DFT results

Tl₃Ni₂Li₆ in R3̄m was studied in GGA-PBE, where its cell volume per atom equals 16.3 Å3/atom.